Simulation summary

RbInO2 (R-3m) by DFT (r2SCAN) -> wavenumber of the lowest-lying optical phonon at the Brillouin zone centre (negative if imaginary) 80.32 cm⁻¹, lattice thermal conductivity (κxx + κyy + κzz)/3 at room temperature 8.400 W m-1 K-1, in-plane (⊥ c) lattice thermal conductivity at room temperature 9.669 W m-1 K-1, lattice thermal conductivity κL along c at room temperature 5.863 W m-1 K-1, average lattice thermal conductivity of the isotopically pure crystal at room temperature 8.475 W m-1 K-1
Zr2N2Se (P63/mmc), at 12 GPa by DFT (LDA) -> wavenumber of the lowest-lying optical phonon at the Brillouin zone centre (negative if imaginary) 91.15 cm⁻¹